We ran HSE06+BSE on ScZnAlO<sub>4</sub> (No. 160) (uniaxially strained by -3.6% along [0001]) and found that its binding energy of the lowest direct exciton is 0.474 eV, its energy of the lowest bright exciton is 4.702 eV and its refractive index at 589 nm with excitons is 2.006.
When ScPdZnSn (No. 216) is calculated with r²SCAN, the computed band gap is 0.0 eV.
When YRuAl2 (Cmcm) is calculated with PET-OMat-S (machine-learned potential), the shear modulus (Hill average) is 31.85 GPa, the Young's modulus (Hill average) is 85.22 GPa, the Poisson's ratio (Hill average) is 0.338, the longitudinal speed of sound in a polycrystal is 4.931 km/s, the transverse speed of sound in a polycrystal is 2.441 km/s and the elastic Debye temperature is 306.0 K.
We ran rVV10 on Hf<sub>2</sub>SnS<sub>2</sub>Se<sub>4</sub> (No. 156) (ε<sub>biax</sub> = -3% in the (0001) plane) and found that its energy relative to the unstrained cell is 20.34 meV/atom and its mean in-plane stress, positive in tension is -4.534 GPa.